Calculated properties

MnHfO3 (R3c), (11-20) surface
functional: r²SCAN+U
surface energy: 1.57 J/m2